First-principles data

According to DFT-r2SCAN, NiPd6Pt2 (C2/m) has an abs(m_spin) on Ni (SOC) of 1.24 μ_B, an abs(m_spin) on Pd (SOC) of 0.24 μ_B, an abs(m_spin) on Pt (SOC) of 0.22 μ_B and a net spin magnetic moment including spin–orbit interaction of 2.98 μB per formula unit.
At the r²SCAN+U level, NaUO(PO4) (C2/c) shows an abs(m_spin) on U (SOC) of 1.55 μ_B.
At the DFT-r2SCAN level, filled skutterudite UPt4Ge12 shows an abs(m_spin) on U (SOC) of 2.41 μ_B and a net spin magnetic moment including spin–orbit interaction of 1.73 μB per formula unit.
At the r²SCAN+rVV10 level, UTe2Br (C2/m) shows an abs(m_spin) on U (SOC) of 1.86 μ_B and an abs(m_spin) on Te (SOC) of 0.12 μ_B.
At the DFT-r2SCAN level, CoPdPt (C2/m) shows an abs(m_spin) on Co (SOC) of 2.23 μ_B, an abs(m_spin) on Pd (SOC) of 0.28 μ_B, an abs(m_spin) on Pt (SOC) of 0.40 μ_B and a net spin magnetic moment including spin–orbit interaction of 2.76 μB per formula unit.
According to r²SCAN+U, Ca2BiMnO6 (P21/m) has an abs(m_spin) on Mn (SOC) of 3.38 μ_B.
According to DFT-r2SCAN, Nb2VTe4 (C2/m) has an abs(m_spin) on V (SOC) of 2.32 μ_B.
According to DFT-r2SCAN, TaCo2Ir (P4/mmm) has an abs(m_spin) on Ta (SOC) of 0.23 μ_B, an abs(m_spin) on Co (SOC) of 1.03 μ_B and a net spin magnetic moment including spin–orbit interaction of 1.61 μB per formula unit.
According to DFT-r2SCAN, Sr2BiMnS5 (Cmc21) has an abs(m_spin) on Mn (SOC) of 3.46 μ_B.
At the DFT-r2SCAN level, Ni2Pt (C2/m) shows an abs(m_spin) on Pt (SOC) of 0.35 μ_B and a net spin magnetic moment including spin–orbit interaction of 1.95 μB per formula unit.
At the DFT-r2SCAN level, NiIr2Pt (P4mm) shows an abs(m_spin) on Ni (SOC) of 0.54 μ_B.
At the DFT-r2SCAN level, VPdPt14 (P4/mmm) shows an abs(m_spin) on V (SOC) of 1.33 μ_B, an abs(m_spin) on Pt (SOC) of 0.08 μ_B and a net spin magnetic moment including spin–orbit interaction of 0.34 μB per formula unit.